Simulation summary

1. 1T-HfSe2 (P-3m1), +3% shear strain between [1-100] and [0001]: r²SCAN+D3(BJ) energy relative to the unstrained structure 0.700 meV atom⁻¹, shear stress component 0.283 GPa
2. tetragonal Zn2MgO3 (I-4m2), -2% isotropic strain within the (001) plane: PET-OMat-S (machine-learned potential) energy relative to the unstrained structure 3.613 meV atom⁻¹, mean biaxial stress (tension positive) -2.393 GPa
3. Cs3Rb2CuSb2 (R-3m), +3% shear strain between [0001] and [11-20]: GGA-PBEsol energy relative to the unstrained structure 0.492 meV atom⁻¹, shear stress component 0.131 GPa
4. orthorhombic GaIn3P3As (Amm2), +1% isotropic strain within the (001) plane: r2SCAN meta-GGA energy relative to the unstrained structure 1.518 meV atom⁻¹, mean biaxial stress (tension positive) 0.963 GPa
5. monoclinic HSbS2 (C2/m), (010) in-plane biaxial strain of +2.4%, no out-of-plane cell relaxation: PBEsol+D3(BJ) energy relative to the unstrained structure 4.347 meV atom⁻¹, mean biaxial stress (tension positive) 1.403 GPa
6. Nb2AsP (Pc), +5.4% shear strain between [100] and [010]: PET-OMat-S+D3(BJ) (machine-learned potential) energy relative to the unstrained structure 10.49 meV atom⁻¹, shear stress component 3.834 GPa
7. cubic AlCuNiZr (F-43m), +1.5% isotropic strain within the (001) plane: EAM (force field) energy relative to the unstrained structure -0.105 meV atom⁻¹, mean biaxial stress (tension positive) 0.032 GPa
8. Ba3In2O6 (I4/mmm), +2% biaxial strain in the (110) plane, other dimensions held: MACE-MPA-0 (machine-learned potential) energy relative to the unstrained structure 8.524 meV atom⁻¹, mean biaxial stress (tension positive) 3.589 GPa